HfZrTi2Ni4Ge4 (Pm, #6) / LDA / formation energy: -0.80 eV/atom
BaCaPtAl (R3m) / r2SCAN / phonon-limited resistivity at 300 K: 76.6 μΩ cm
CaPd7 (Fm-3m) / SevenNet-l3i5 (machine-learned potential) / lowest optical phonon at the zone centre (negative if imaginary): 83.76 cm⁻¹
MgZrN2 (I41/amd, #141) / SG4 (remark: without LO-TO splitting) / highest zone-center phonon frequency: 542 cm-1
InAlBAs3 (Pmn21, #31), in the unit cell of InAlBP3 / B1WC / calculated band gap: 0.88 eV
Ni2PdS4 (Cmmm, #65), at a pressure of 3 GPa / HSE06 / density of states within about 0.2 eV of the Fermi level: 0.372 states/eV per atom
Cr3N (P6322) / HSE06 / volume: 9.7 Å³/atom
FrTl2NbS4 (I-42m) / r2SCAN / static dielectric constant: 16.0